Calculated properties

crystal  symmetry  system  method  remark  result
Mg$_2$SrAs$_2$  P$\bar{3}$m1  -  r²SCAN+rVV10  -  net magnetic moment 0.00 μB/atom
Th4OsCSb2  P-3m1  -  DFT (r2SCAN)  -  logarithmic mean energy of the phonons that couple in r2SCAN 9.7 meV; London penetration depth without defects in r2SCAN 99 nm; coherence length without defects in r2SCAN 120 nm; spread of the superconducting gap over the Fermi surface in r2SCAN 73 %; product of λ and the phonons' mean square energy in r2SCAN 136 meV²
delafossite AlCuO$_2$  R$\bar{3}$m  temperature: 300, mass of: Cu, mass: 27.0  Boltzmann equation in r²SCAN, with Cu's mass set to 27  -  mean lattice thermal conductivity at 300 K by the Boltzmann equation in r2SCAN, with one element's mass changed 67.26 W/(m K); lattice thermal conductivity in its best direction at 300 K by the Boltzmann equation in r2SCAN, with one element's mass changed 83.93 W/(m K); lattice thermal conductivity in its worst direction at 300 K by the Boltzmann equation in r2SCAN, with one element's mass changed 58.93 W/(m K); ratio of the best direction's lattice thermal conductivity to the worst's at 300 K by the Boltzmann equation in r2SCAN, with one element's mass changed 1.42; mean lattice thermal conductivity with one isotope of each element at 300 K by the Boltzmann equation in r2SCAN, with one element's mass changed 67.80 W/(m K); mean width of the phonons, as a share of their frequency, at 300 K by the Boltzmann equation in r2SCAN, with one element's mass changed 1.25 %
SmHgW2O8  P-1  (001) surface  r²SCAN+rVV10  4f levels left out  ionization energy 6.61 eV
Zn4Se3S  P-43m  -  DFT (r2SCAN)  -  bulk modulus 68 GPa
VSbO$_4$  Pca2$_1$  temperature: 300  Boltzmann equation in PET-MAD, on a structure that the potential relaxed and DFT didn't  -  share of the lattice thermal conductivity that is tunnelling between modes at 300 K by the Boltzmann equation in a learned potential 31.66 %; share of the heat-carrying phonons' scattering that is by four-phonon collisions at 300 K by the Boltzmann equation in a learned potential 12.9 %; free path beyond which half of the heat is carried at 300 K by the Boltzmann equation in a learned potential 7.4 nm; lattice thermal conductivity along a at 300 K by the Boltzmann equation in a learned potential 1.13 W/(m K); lattice thermal conductivity along b at 300 K by the Boltzmann equation in a learned potential 1.37 W/(m K); lattice thermal conductivity along c at 300 K by the Boltzmann equation in a learned potential 1.14 W/(m K)
Tc$_5$W$_2$Ge$_2$  I4/mmm  -  isotropic Eliashberg theory in r²SCAN  -  superconducting temperature by isotropic Eliashberg theory 7.6 K
Pd$_2$NiO$_3$  Cccm  temperature: 300  hybrid DFT (HSE06)  -  share of the heat-carrying phonons' scattering that is by four-phonon collisions at 300 K by the Boltzmann equation in HSE06 14.8 %; free path beyond which half of the heat is carried at 300 K by the Boltzmann equation in HSE06 181.0 nm; rise in the lattice thermal conductivity in HSE06 at 300 K with one isotope of each element 7.6 %
(01$\bar{1}$4)-oriented Ti$_4$Al$_3$N$_7$ surface  P3m1  -  DFT (r2SCAN)  -  surface energy 1.86 J/m2
Sr2CaSn6N6  R-3  carriers: holes  HSE06 with spin-orbit coupling where it matters, averaged at 300 K, over all directions  -  mean hole mass in HSE06 0.57 mₑ
WNb$_2$Zr$_3$C$_6$  C2/m  -  DFT (r2SCAN)  -  volume 11.9 Å³/atom
Ga$_3$GeSbAs$_2$  Imm2  -  hybrid DFT (HSE06)  -  computed band gap 0.66 eV
SbNOF6  P-1  -  r²SCAN+rVV10  -  volume 13.3 Å³/atom
delafossite AgLuO$_2$  R$\bar{3}$m  -  hybrid DFT (HSE06)  -  computed band gap 3.50 eV
rutile TaO$_2$  P4$_2$/mnm  -  r²SCAN, intrinsic part, bands filled at 300 K  -  spin Hall conductivity in r2SCAN with the spin along its own flow 61 ħ/e S/cm; spin Hall conductivity in r2SCAN -64 ħ/e S/cm
Ca$_2$AgNi$_2$V$_2$O$_{12}$As  P2$_1$/c  -  r²SCAN+U  -  density 4.51 g/cm³; energy above competing phases 25 meV/atom
In$_4$GeS$_4$  Pa$\bar{3}$  -  r²SCANh  -  electronic permittivity 6.99; lowest optical vibration at Γ 45 cm⁻¹; highest vibration at Γ, with the longitudinal shift 336 cm⁻¹
Al$_6$Ni$_5$O$_{14}$  P$\bar{1}$  -  Boltzmann equation in the hybrid HSE06  without scattering by spins  ratio of the best direction's lattice thermal conductivity to the worst's at 300 K by the Boltzmann equation in HSE06 1.25; lattice thermal conductivity in its worst direction at 300 K by the Boltzmann equation in HSE06 12.37 W/(m K); mean lattice thermal conductivity in HSE06 at 300 K 14.2 W/(m K)
HfAl$_{10}$Tl$_8$Cs$_2$Ge$_9$O$_{40}$  P1  -  hybrid DFT (HSE06)  -  electronic permittivity 2.66; lowest optical vibration at Γ 17 cm⁻¹; highest vibration at Γ, with the longitudinal shift 978 cm⁻¹
Bi$_2$BeCs$_6$Te  R$\bar{3}$m  temperature: 300  r²SCAN+rVV10  -  lattice thermal conductivity along c at 300 K by the Boltzmann equation in r2SCAN 0.43 W/(m K)
(011)-oriented Ta$_3$BiO$_9$ surface  Pc  -  DFT (r2SCAN)  -  surface energy 0.97 J/m2
YSbS$_3$  Pnma  -  MPB, on r²SCAN with the gap of HSE06  -  least pitch of two waveguides at 1310 nm 987 nm
beta-PbO  Pbcm  -  DFT (r2SCAN)  -  net magnetic moment 0.00 μB/atom
Ga$_3$Co$_8$Mn$_4$Sc  Pm$\bar{3}$m  -  DFT (r2SCAN)  -  formation energy -0.18 eV/atom